Simulation summary

reaction Pt(acac)2(g) + 23 O3(g) → Pt(s) + 10 CO2(g) + 23 O2(g) + 7 H2O(g), acac: acetylacetonate
functional: optB88-vdW//rev-vdW-DF2
remark: this method missed its lab check, putting depositions too far uphill
ΔE_elec of reaction: -79.41 eV
thermodynamic driving force as ΔG of reaction at 200 °C, each gas at 1 bar: -90.16 eV
thermodynamic driving force as ΔG of reaction at 300 °C, each gas at 1 bar: -92.46 eV
thermodynamic driving force as ΔG of reaction at 400 °C, each gas at 1 bar: -94.70 eV

Mg_3 cluster on α-cristobalite SiO2(101) with 4.9 single silanols per nm², unreacted with the surface
functional: r²SCAN+rVV10
remark: this method missed its lab check; may include a change of the surface itself
energy of the non-flat (heaped or upright) geometry referenced to the flat-lying geometry: 0.10 eV

surface reaction cyclo[C(CHCO)CHCHCHCH](ads) → cyclo[C(CH)CHCHCHCH](ads) + CO(ads) on Rh(100)
functional: r²SCAN+rVV10//rev-vdW-DF2
remark: the same calculation in rev-vdW-DF2 missed its lab check
activation barrier relative to the adsorbed reactant: 0.59 eV

6-cation-layer free-standing (0001) slab of hexagonal wurtzite GaN (P63mc), 2×2 lateral supercell (A = 35 Å²), Cl⁻ anions added on the positive polar face and H⁺ cations on the negative one, 4 per face
functional: LDA on r²SCAN+rVV10 geometries
remark: not checked against measurements; the relaxation didn't fully converge; unsure, as the film's gap is nearly or fully closed in r2SCAN+rVV10; sensitive to the arrangement of H
vacuum level on the side the polarization points toward minus that on the opposite side: 4.58 eV

free-standing (100)-cut slab of CaF₂-type CeO2 (Fm-3m) containing 6 cation planes, adsorbate density 1 HF/29 Å² on each face
functional: r²SCAN+rVV10
remark: the same calculation in HSE06 missed its lab check; sensitive to the arrangement of H; the k-mesh can miss a band edge
ionisation energy I from bulk E_v (mean of top and bottom faces): 7.63 eV

gas-phase dissociative electron attachment e⁻ + Te(NEt2)(OH) → Te(NEt2) + OH⁻
functional: CCSD(T)//ωB97X-D3(BJ)
remark: not checked against measurements
thermochemical threshold at 0 K: 1.00 eV

pristine Co(0001) surface, reaction SiMe3(NMe2) → SiMe3* + NMe2* (dissociative adsorption), periodic surface cell, 0.84 nm²
functional: r²SCAN+rVV10
remark: not checked against measurements
adsorption energy before reaction (negative if bound): -1.08 eV
reaction energy relative to the separated reactants: -1.18 eV

orthorhombic antimony selenide (No. 62), I dopant on a Se site, 4c site, 3-fold coordinated by antimony, average site–Sb distance 2.76 Å
functional: DD-RSH-CAM
remark: a lower state may be missing; this method missed its lab check
most positive thermodynamically stable charge state: 1 e
lower end of the stable charge-state range: -1 e

polar Pca2₁ HfO2 containing Tb on 6.25% of cation sites together with compensating O-site vacancies on 1.56% of O sites, zero stress, single Hf30Tb2O63 SQS, lowest-energy unconstrained switching path found, 32 f.u. reversed
functional: DFT-LDA
remark: not checked against measurements
polarization switching barrier: 48.6 meV per formula unit

cubic MgO (magnesium oxide) (No. 225), Na dopant on a Mg site paired with a N dopant on an O site, charge -1, spin 1/2, about C4v symmetry, nucleus: Mg with 5 O at 2.05 to 2.11 Å and 1 N at 2.10 Å, 2.1 Å from the atom with the most spin
functional: r²SCAN on HSE06 geometries
remark: the isotropic part lacks core polarization
A_iso(²⁵Mg): -11.2 MHz
b(²⁵Mg) = (A∥ − a)/2: -2.71 MHz

the reaction SiCl4* → SiCl3* + Cl* on Ni-terminated δ-Ni2Si(100) (axes b < a < c) precovered with 3.8 SiCl per nm², 1.05 nm² cell
functional: r²SCAN+rVV10//rev-vdW-DF2
remark: not checked against measurements
ΔE of reaction with adsorbates at infinite separation: -1.22 eV

non-crystalline In–Ga–Zn oxide with [In]:[Ga]:[Zn] = 10:1:1, 6 Ga atoms, defect-free quenched configuration #6
functional: r2SCAN meta-GGA
remark: such values missed their lab check; a learned potential made the glass
site-averaged absolute value of C_Q for ⁷¹Ga (all Ga sites): 16.6 MHz
mean gallium-71 quadrupolar coupling magnitude C_Q for the 4 atoms with 4 oxygen nearest neighbours: 14.3 MHz

4H-SiC(11-20) with 7.5 HCl nm⁻² adsorbed on the initially clean surface, 1.07 nm^2 surface supercell
functional: HSE06//r²SCAN+rVV10
remark: r2SCAN+rVV10 missed its lab check on level shifts
change in vacuum level on surface modification, aligned to the potential in the slab interior: 0.52 eV

Si(100)-(2×1) surface with all dimers doubly occupied by F (one per dimer atom), one impact of a neutral 25 eV Xe atom, perpendicular incidence, path 1.31 Å from one Si lying 2.5 Å below the top and 0.63 Å from a second Si lying 3.9 Å below the top, slab temperature 0 K, depths referenced to the highest host atom, positive downward
functional: r²SCAN molecular dynamics
remark: one trajectory, not a mean
projectile depth d(t = 1.3 fs): -4.49 Å
projectile depth d(t = 11.6 fs): -3.87 Å
projectile depth d(t = 22.3 fs): -3.22 Å
projectile depth d(t = 33.2 fs): -2.57 Å
projectile depth d(t = 44.5 fs): -1.92 Å
projectile depth d(t = 55.9 fs): -1.27 Å

amorphous In-Ga-Zn oxide (In:Ga:Zn = 5:1:3), Zn atom (bonded to 3 O; to 4 O without the defect; 1.90 Å from the defect) at an O vacancy with one H 3.8 Å away (charge -1; as H on metal; the missing O was bonded to 1 Ga and 2 Zn; the metals nearest to the vacant site are In at 1.6 Å, In at 1.8 Å, Zn at 1.9 Å, Zn at 3.5 Å and In at 3.6 Å)
functional: r2SCAN meta-GGA
remark: such values missed their lab check; a learned potential made the glass; it may ionize in a larger cell; metals trap two of the electrons, and in HSE06 such forms are almost never as stable as charge +1
electric quadrupole interaction constant C_Q(⁶⁷Zn): 43.0 MHz
quadrupole asymmetry parameter η: 0.57

luzonite AlAs4Ga3, Ca dopant on an Al site, ordered compound, μ_i set to the pure elements
functional: r²SCAN with HSE06 band edges
remark: not checked against measurements
defect formation energy E^f for a mid-gap Fermi level: 0.66 eV
thermodynamically stable charge state at E_F = E_VBM + E_g/2: -1 e